Simulation summary

formula	space group	case	theory	remark	result
CuPdO2	Fmmm	-	r²SCAN+U	-	modulus of rigidity 41 GPa; modulus of elasticity 113 GPa
BaCr4O6	P4/mmm	(211) facet	r²SCAN	-	E_surf 1.19 J m⁻²
Au2SbI	C2/m	-	r²SCAN+rVV10	-	ρ 9.01 g/cm^3; E_compound − E_competing phases 109 meV per atom; E_coh 3.00 eV/atom; DOS(E_F) 0.32 per eV per atom
Au3SeF	P21/c	-	r²SCAN+rVV10	-	ρ 12.58 g/cm^3; E_compound − E_competing phases 54 meV per atom; E_coh 3.44 eV/atom; DOS(E_F) 0.16 per eV per atom
Al6N4Te3	Cm	spin-restricted	r²SCAN+rVV10	-	E_f -0.99 eV/atom
nickel monocarbide	Cmcm	-	r²SCAN+rVV10	-	ρ 7.13 g/cm^3; E_compound − E_competing phases 793 meV per atom; E_coh 5.52 eV/atom; DOS(E_F) 0.45 per eV per atom
Sr2La2O5	R-3m	-	r²SCAN	-	magnetic moment per atom 0.00 μ_B/atom
NiCoSnS4	P3m1	-	r²SCAN+rVV10	-	magnetic moment per atom 0.00 μ_B/atom
Co3Ga4	P4/mmm	-	r²SCAN	-	magnetic moment per atom 0.00 μ_B/atom
HoMnFeSiC	C2/m	-	r²SCAN	4f moments left out	site magnetic moment (max.) 2.34 Bohr magnetons; saturation magnetization 0.00 T; spin polarization ratio at the Fermi energy (absolute value) 0.00 %; energy advantage of parallel spin alignment over the best alternative arrangement -68 meV per magnetic atom
Sn4Si	C2/c	-	r²SCAN	-	E_f 0.08 eV/atom
Cu2Hg2O5	Pna21	-	r²SCAN+rVV10	-	ρ 9.08 g/cm^3; E_compound − E_competing phases 36 meV per atom; E_coh 3.21 eV/atom